DFT results

With r2SCAN meta-GGA, we obtain for LiSr<sub>3</sub>SbO<sub>6</sub> (R-3c, rhombohedral) a volume of 14.1 Å³ per atom.